Computed values

KNiFeF6 (Pmmm), double counting: following, kelvin: 600 / PBEsol+DMFT at 600 K / proportion of states on the magnetic ions at the poorer edge of the DMFT band gap, defined as 0 if the gap is absent or set by a broad band 29 %
LiMgFeF6 (P312) / r2SCAN+U / ΔHf -3.16 eV atom⁻¹